Computed values

Task: estimate the PET-OMAD-S (machine-learned potential) result for Ga$_{6}$Cd$_{3}$Zn$_{2}$LiBa$_{3}$ (space group C2, No. 5).
Answer: energy of formation -0.33 eV per atom

Task: estimate the r2SCAN+D3(BJ)+SOC result for ordered Cd$_{0.2}$Zn$_{0.8}$S$_{0.4}$Te$_{0.6}$ (space group R3m, No. 160) (remark: doubtful: it includes the strain energy of another functional's geometry).
Answer: energy of formation -0.65 eV per atom

Task: estimate the DFT (LDA) result for Hg₂Ge₂P₃As (space group C2).
Answer: energy of formation 0.01 eV per atom

Q: What does DFT-HSE06 give for Bi$_{5}$Ga$_{2}$Ba$_{5}$ (space group C2/m, No. 12) (remark: doubtful: it includes the strain energy of another functional's geometry)?
A: The energy of formation is -0.83 eV per atom.